Computed values

bare W(110) versus amorphous Si3N4 with 4.3 NH2 and 4.3 NH per nm², initial uptake of tetrakis(dimethylamido)hafnium after the inhibitor C6H6 (100 Pa; a full layer wherever it stays), precursor at 10 Pa
functional: transition-state theory on r2SCAN+rVV10 (no better than guessing on published processes)
remark: this method missed its lab check on sticking probabilities; first steps on ideal surfaces, not a film's selectivity; one patch of a glass that a learned potential made; the slab has a lower form; this approach missed its lab check on selectivity; uptake on W(110) is rough
lg of the substrate-to-substrate uptake rate ratio, W(110) divided by Si3N4, T = 150 °C: -16.8
lg of the substrate-to-substrate uptake rate ratio, W(110) divided by Si3N4, T = 250 °C: -14.0
lg of the substrate-to-substrate uptake rate ratio, W(110) divided by Si3N4, T = 350 °C: -11.8